Mg3Al2N4 (C2/c), +1% biaxial strain in the (100) plane; LDA (remark: doubtful); hole conductivity effective mass (directional harmonic mean): 0.744 m_0
Ta2O5 (Cmmm), +0.8% biaxial strain in the (001) plane; SCAN; hole conductivity effective mass (directional harmonic mean): 2.148 m_0
CdSn<sub>3</sub>O<sub>4</sub> (Cm, no. 8); LDA; hole conductivity effective mass (directional harmonic mean): 1.534 m_0
InAl<sub>2</sub>N<sub>3</sub> (P-3m1, no. 164), -2% (0001) biaxial strain; LDA; hole conductivity effective mass (directional harmonic mean): 0.735 m_0
hexagonal InGaO3 (P63/mmc), +1.5% uniaxial strain along [0001]; PBE (remark: doubtful); hole conductivity effective mass (directional harmonic mean): 1.700 m_0
YSc2In2N5 (P1); LDA; hole conductivity effective mass (directional harmonic mean): 0.817 m_0
Ge<sub>3</sub>N<sub>2</sub>O<sub>3</sub> (Cmc2<sub>1</sub>, no. 36); WC (remark: doubtful); hole conductivity effective mass (directional harmonic mean): 0.721 m_0
CaCdI4 (C2/m); LDA (remark: doubtful); hole conductivity effective mass (directional harmonic mean): 0.626 m_0
rutile tin dioxide (P4<sub>2</sub>/mnm, no. 136), -1.6% (001) biaxial strain; PBE+D3(BJ); hole conductivity effective mass (directional harmonic mean): 1.410 m_0; E<sub>strain</sub>: 6.083 meV/atom; mean in-plane stress (negative in compression): -4.702 GPa
In2GeSiO7 (Cm); r2SCAN (remark: doubtful); hole conductivity effective mass (directional harmonic mean): 2.215 m_0
ordered BaZr<sub>0.5</sub>Ti<sub>0.5</sub>O<sub>3</sub> (Pmm2, no. 25), -1.5% (001) biaxial strain; AM05 (remark: doubtful); hole conductivity effective mass (directional harmonic mean): 1.317 m_0
SnPbO<sub>2</sub>, sheet, uniaxially strained in-plane by +2%, normal to a shortest lattice vector, remaining dimensions unchanged; LDA; hole conductivity effective mass (directional harmonic mean): 4.140 m_0; E<sub>strain</sub>: 1.662 meV/atom; 2D uniaxial stress σ (positive in tension): 0.714 N/m
GaAlYN<sub>3</sub> (P3m1, no. 156); LDA; hole conductivity effective mass (directional harmonic mean): 0.582 m_0
ordered Sn<sub>0.25</sub>Si<sub>0.75</sub>O<sub>2</sub> (P3, no. 143), under 1.5 GPa; GLLB-SC; hole conductivity effective mass (directional harmonic mean): 2.689 m_0
ordered GaTe<sub>0.25</sub>Se<sub>0.25</sub>S<sub>0.5</sub>, sheet; PBEsol; hole conductivity effective mass (directional harmonic mean): 0.198 m_0
alpha-aluminum arsenate, using the AlPO<sub>4</sub> cell parameters; PBEsol (remark: doubtful); hole conductivity effective mass (directional harmonic mean): 4.015 m_0
LaBiAl2O6 (R3); r2SCAN; hole conductivity effective mass (directional harmonic mean): 2.485 m_0
ZrAl<sub>2</sub>SrO<sub>6</sub> (I-42m, no. 121); PBE; hole conductivity effective mass (directional harmonic mean): 0.997 m_0
Ga3AlAs3Sb (Cm), -1.6% uniaxial strain along [001]; r2SCAN; hole conductivity effective mass (directional harmonic mean): 0.141 m_0; E<sub>strain</sub>: 2.273 meV/atom; uniaxial stress (tension positive): -1.802 GPa
ordered Sc<sub>0.625</sub>Al<sub>0.375</sub>N (P2/m, no. 10), Pm atomic arrangement with 54% mixed pairs; optB88-vdW; hole conductivity effective mass (directional harmonic mean): 0.329 m_0
ordered Ga<sub>0.75</sub>Al<sub>0.25</sub>As (R3m, no. 160); PBE; hole conductivity effective mass (directional harmonic mean): 0.076 m_0
2H-CuInO2 (P63/mmc), +0.8% biaxial strain in the (11-20) plane; PBEsol (remark: doubtful: the gap is so narrow that the bands may be inverted); hole conductivity effective mass (directional harmonic mean): 2.683 m_0
zinc pyroarsenate (Zn<sub>2</sub>As<sub>2</sub>O<sub>7</sub>) (C2/m, no. 12); PBE; hole conductivity effective mass (directional harmonic mean): 1.652 m_0
Al<sub>3</sub>La<sub>3</sub>N<sub>2</sub>O<sub>6</sub> (Cm, no. 8), +3% [010] uniaxial strain; PBEsol (remark: doubtful); hole conductivity effective mass (directional harmonic mean): 3.621 m_0
pseudocubic cadmium indium selenide, (001) biaxial strain, ε<sub>∥</sub> = +1%, ε<sub>⊥</sub> = 0; PBEsol; hole conductivity effective mass (directional harmonic mean): 0.763 m_0; E<sub>strain</sub>: 1.253 meV/atom; mean in-plane stress (negative in compression): 0.772 GPa
GeSi<sub>5</sub>C<sub>6</sub> (P31m, no. 157), +1% (10-10) biaxial strain; PBE; hole conductivity effective mass (directional harmonic mean): 0.632 m_0; E<sub>strain</sub>: 3.042 meV/atom; mean in-plane stress (negative in compression): 5.090 GPa
GaSc<sub>6</sub>N<sub>7</sub> (C2/m, no. 12); r2SCAN+rVV10; hole conductivity effective mass (directional harmonic mean): 0.415 m_0
CdCa<sub>5</sub>O<sub>6</sub> (Cm, no. 8), +0.75% [100] uniaxial strain; PBEsol (remark: doubtful); hole conductivity effective mass (directional harmonic mean): 2.084 m_0
ordered PbS<sub>0.25</sub>Se<sub>0.75</sub> (Pmmm, no. 47); PBE (remark: doubtful); hole conductivity effective mass (directional harmonic mean): 0.127 m_0
ordered AgTa<sub>0.5</sub>Nb<sub>0.5</sub>O<sub>3</sub> (Amm2, no. 38); mBJ (remark: doubtful); hole conductivity effective mass (directional harmonic mean): 1.544 m_0
CdHgZn2S4 (P3m1); PBE+D3; hole conductivity effective mass (directional harmonic mean): 0.319 m_0
ZnGeTi<sub>2</sub>O<sub>6</sub> (R3, no. 146), -2% (0001) biaxial strain; r2SCAN; hole conductivity effective mass (directional harmonic mean): 3.182 m_0; E<sub>strain</sub>: 5.762 meV/atom; mean in-plane stress (negative in compression): -4.292 GPa